Calculated properties

Compound; Symmetry; Case; Theory; Effective mass of electrons [m0]
Cs3Rb2CuBiSb; R3m; -; HLE17; 0.21
rhombohedral double perovskite Ba2BiTaO6; -; under +2.4% shear between [1-100] and [0001]; LDA; 0.46